Compound & System & Functional & Remark & Result \\
\hline
amorphous HfO2 with 6.7 OH per nm² & reaction C3H9Si* + H2O → C3H10OSi + H* at a full inhibitor layer of (diethylamino)trimethylsilane (bound by SiMe3(NEt2) + H* → SiC3H9* + C4H11N; 2.5 per nm²), 1.19 nm² cell, gas at 10 Pa & transition-state theory on rev-vdW-DF2//r²SCAN+rVV10 & r2SCAN+rVV10 missed its lab check on layers' densities and losses; one patch of a glass that a learned potential made; with estimated vibrations & log10 of the rate constant of the reaction from the adsorbed state in s⁻¹ (250 °C) -6.7 \\
amorphous SiO2 with 4.1 OH per nm² & reaction O-H* + RuO4 → O-RuO3(OH)* at a full inhibitor layer of butyltrihydroxysilane (bound by Si(nBu)(OH)3 + H* → SiC4H11O2* + H2O; 2.8 per nm²), less one molecule per cell,, 1.45 nm² cell, gas at 10 Pa & transition-state theory on optB88-vdW//r²SCAN+rVV10 & not checked against measurements; one patch of a glass that a learned potential made; the slab has a lower form; with estimated vibrations & log10 of the rate constant of the reaction from the adsorbed state in s⁻¹ (250 °C) 0.6 \\
clean Ru(0001) surface & reaction AlMe3 → C3H8Al* + H* (by C-H scission; AlMe3 = trimethylaluminium) at a full inhibitor layer of (dimethylamino)trimethylsilane (bound by SiMe3(NMe2) → SiC5H14N* + ½ H2; 1.9 per nm²), at a gas pressure of 10 Pa, in a 1.57 nm² simulation cell & transition-state theory on optB88-vdW//r²SCAN+rVV10 & not checked against measurements; from a constrained structure, not a true saddle; the inhibitors move aside, over an unknown barrier; the top may be a constrained point on the way into the layer; with estimated vibrations & log10 of the rate constant of the reaction from the adsorbed state in s⁻¹ (250 °C) 7.9 \\
bare W(110) & reaction [C2H5S]* + Mo(CO)6 → [C2H5S]Mo(CO)5* + CO at a full inhibitor layer of ethanethiol (bound by EtSH → C2H5S* + ½ H2; 6.1 per nm²), less one molecule per cell,, 1.48 nm² cell, gas at 10 Pa & transition-state theory on rev-vdW-DF2//r²SCAN+rVV10 & not checked against measurements; an unconfirmed saddle; other bonds change too; with estimated vibrations & log10 of the rate constant of the reaction from the adsorbed state in s⁻¹ (250 °C) 4.0 \\
amorphous Si3N4, surface groups: 4.3 NH2/nm² + 4.3 NH/nm² & reaction [C2F3O2]* + MoO2Cl2 → Cl* + [C2F3O2]MoO2Cl at a full inhibitor layer of CF3COOH (bound by CF3COOH + NH2* → C2O2F3* + NH3; 3.4 per nm²), at a gas pressure of 10 Pa, in a 1.16 nm² simulation cell & transition-state theory on ωB97M-V//r²SCAN+rVV10 & not checked against measurements; its edge-sharing tetrahedra may be unusually reactive; one patch of a glass that a learned potential made; the slab has a lower form; with estimated vibrations & log10 of the rate constant of the reaction from the adsorbed state in s⁻¹ (400 °C) -2.6 \\
amorphous Al2O3 with 7.2 OH/nm² & reaction O-H* + Hf(MeCp)2Me(OMe) → O-Hf(MeCp)2Me* + MeOH (Hf(MeCp)2Me(OMe) = methoxo(methyl)bis(methylcyclopentadienyl)hafnium), at a gas pressure of 10 Pa, in a 2.22 nm² simulation cell & transition-state theory on ωB97M-V//r²SCAN+rVV10 & r2SCAN+rVV10 missed its lab check on sticking probabilities; a lower path may exist; includes a rearrangement of the surface; one patch of a glass that a learned potential made; the slab has a lower form; with estimated vibrations & log10 of the rate constant of the reaction from the adsorbed state in s⁻¹ (250 °C) 6.7 \\
clean Cu(111) surface & reaction Hf(NMe2)4 → Hf(NMe2)3* + NMe2* (Hf(NMe2)4 = tetrakis(dimethylamido)hafnium) at a full inhibitor layer of pyridine (bound by pyridine → C5H4N* + ½ H2; 4.7 per nm²), less one molecule per cell,, at a gas pressure of 10 Pa, in a 1.48 nm² simulation cell & transition-state theory on optB88-vdW//r²SCAN+rVV10 & not checked against measurements; from a constrained structure, not a true saddle; the inhibitors move aside, over an unknown barrier; with estimated vibrations & log10 of the rate constant of the reaction from the adsorbed state in s⁻¹ (250 °C) -18.5 \\
pristine (100) surface of TiN & reaction WF6 → WF6* (between the inhibitors) at a full inhibitor layer of acetylacetone (enol) (bound by Hacac → C5H7O2* + ½ H2; 3.4 per nm²), less one molecule per cell,, at a gas pressure of 10 Pa, in a 1.78 nm² simulation cell & transition-state theory on optB88-vdW//r²SCAN+rVV10 & not checked against measurements; from a constrained structure, not a true saddle; its electronic state is in doubt; the adsorbed precursor is ionized, so this holds only at about one per cell; the top may be a constrained point on the way into the layer; with estimated vibrations & log10 of the rate constant of the reaction from the adsorbed state in s⁻¹ (400 °C) 8.7 \\
amorphous TiO2 with 4.1 OH/nm² & reaction butanal → C4H7O* + H* (as an enolate), at a gas pressure of 10 Pa, in a 1.46 nm² simulation cell & transition-state theory on rev-vdW-DF2//r²SCAN+rVV10 & this method missed its lab check on sticking probabilities; one patch of a glass that a learned potential made; with estimated vibrations & log10 of the rate constant of the reaction from the adsorbed state in s⁻¹ (250 °C) 2.8 \\
Si0.5Ge0.5(100)-2×1 surface with one hydrogen atom bonded to each end of every dimer & reaction Ge-H* + Si2H6 → Ge-SiH3* + SiH4, at a gas pressure of 10 Pa, in a 1.22 nm² simulation cell & transition-state theory on rev-vdW-DF2//r²SCAN+rVV10 & this method missed its lab check on sticking probabilities; one random arrangement of the alloy; with estimated vibrations & log10 of the rate constant of the reaction from the adsorbed state in s⁻¹ (250 °C) -6.6 \\
bare Mo(110) & reaction Ru(EtCp)2 → Ru(EtCp)* + EtCp* (Ru(EtCp)2 = bis(ethylcyclopentadienyl)ruthenium), 1.12 nm² cell, gas at 10 Pa & transition-state theory on optB88-vdW//r²SCAN+rVV10 & r2SCAN+rVV10 missed its lab check on sticking probabilities; a higher saddle may lie on the way; crowded by its periodic images; the adsorbed molecule has a nearly broken bond; with estimated vibrations & log10 of the rate constant of the reaction from the adsorbed state in s⁻¹ (250 °C) 7.6 \\
amorphous Ta2O5 with 4.7 OH/nm² & reaction Ru(EtCp)2 → Ru(EtCp)* + EtCp* (Ru(EtCp)2 = bis(ethylcyclopentadienyl)ruthenium), at a gas pressure of 10 Pa, in a 1.27 nm² simulation cell & transition-state theory on HSE06-D3(BJ)//r²SCAN+rVV10 & r2SCAN+rVV10 missed its lab check on sticking probabilities; a lower path may exist; one patch of a glass that a learned potential made; the slab has a lower form; with estimated vibrations & log10 of the rate constant of the reaction from the adsorbed state in s⁻¹ (250 °C) -19.2 \\
Cu2O(100) with 5.6 bridging OH/nm² (model of native copper oxide) & reaction HfCl4 → HfCl3* + Cl* at a full inhibitor layer of butanethiol (bound by BuSH + OH* → C4H9S* + H2O; 5.6 per nm²), less one molecule per cell,, at a gas pressure of 10 Pa, in a 1.43 nm² simulation cell & transition-state theory on HSE06-D3(BJ)//r²SCAN+rVV10 & not checked against measurements; from a constrained structure, not a true saddle; the top may be a constrained point on the way into the layer; with estimated vibrations & log10 of the rate constant of the reaction from the adsorbed state in s⁻¹ (250 °C) 4.8 \\
amorphous WO3 with 4.1 OH per nm² (a model of tungsten's native oxide) & reaction MoCl5 → MoCl4* + Cl* at a full inhibitor layer of butylphosphonic acid (bound by BuPO3H2 + OH* → PC4H10O3* + H2O; 1.4 per nm²), 1.46 nm² cell, gas at 10 Pa & transition-state theory on rev-vdW-DF2//r²SCAN+rVV10 & not checked against measurements; from a constrained structure, not a true saddle; one patch of a glass that a learned potential made; with estimated vibrations & log10 of the rate constant of the reaction from the adsorbed state in s⁻¹ (400 °C) 10.6 \\